Simulation summary

Ba3Ga4Pd4 (space group I-43m, no. 217)
functional: r2SCAN
gallium 4p occupation number per atom: 2.4
centroid of the occupied Ga 4p PDOS (E_F = 0): -2.18 eV

CdSe (space group Pm-3n, no. 223)
functional: r²SCAN+rVV10
cadmium 4d occupation number per atom: 10
normalized first moment of the occupied Cd 4d projected density of states about the VBM: -7.92 eV
selenium 4p occupation number per atom: 5.2
normalized first moment of the occupied Se 4p projected density of states about the VBM: -1.94 eV

Y2NiRh2Si3 (space group Amm2)
functional: r2SCAN
computed E_g: 0.00 eV

AgAu2Ba8Ni (space group P2/m, no. 10)
functional: r2SCAN
modulus of rigidity (G): 6.8 GPa
E: 17.9 GPa
Poisson's ratio: 0.31
theoretical density: 4.78 g cm⁻³
modulus of hydrostatic compression: 15.8 GPa
universal anisotropic index: 0.37

CoGa3Sc3Sn2 (space group P-62m, no. 189)
functional: r2SCAN
color coordinate L*: 76
CIELAB a*: 0.00
CIELAB b*: -3
CIE 1976 a,b chroma: 3

IrPSeS3 (space group C2/m)
functional: r²SCAN+rVV10
electron effective mass along b: 0.66 m₀
electron effective mass m_e* at 17° from a: 0.77 m₀
m_e* (17° from c*): 2.3 m₀

La2Pd3 (space group Cmce, no. 64)
functional: r2SCAN
plasma energy: 2.64 eV
Fermi velocity v_F (rms): 3.17 ×10⁵ m/s
ρ_0λ product: 23.5 ×10⁻¹⁶ Ω m²
lowest plasma frequency ω_p: 2.24 eV
ħω_p (max): 2.94 eV
ρλ along the most favorable axis: 19.2 ×10⁻¹⁶ Ω m²

AlAu8Cu2 (space group C2/m, no. 12)
functional: r2SCAN
modulus of rigidity (G): 23.6 GPa
E: 67.4 GPa
Poisson's ratio: 0.43
theoretical density: 16.1 g cm⁻³
modulus of hydrostatic compression: 150 GPa
universal anisotropic index: 2.6

Bi4Cu3O12Sr (space group Im-3, no. 204)
functional: r2SCAN
magnetization M: 0.00 μ_B/atom

Cl2IMnRb (space group P21/m, no. 11)
functional: r²SCAN+U+rVV10
mean net atomic charge of Rb from Bader analysis: 0.85 e
mean net atomic charge of Mn from Bader analysis: 1.37 e
mean net atomic charge of I from Bader analysis: -0.70 e
mean net atomic charge of Cl from Bader analysis: -0.76 e

CF2ScY (space group P3m1, no. 156)
functional: r²SCAN shifted to the HSE06 gap
n(0): 2.51
electronic dielectric constant: 6.31
589 nm refractive index: 2.94
birefringence in the long-wavelength limit: 0.272
birefringence at 589 nm: 0.603
direct absorption onset at α = 1 μm⁻¹: 2.32 eV

LaMgInSe3 (space group Cmcm)
functional: r²SCAN+rVV10 shifted to the HSE06 gap
computed offset of the absorption onset above the band gap: 0.42 eV
direct absorption onset at α = 10 μm⁻¹: 3.03 eV
α_dir(589 nm): 0.00 per μm
ideal PCE at 0.5 μm absorber thickness (direct transitions only): 10.9 %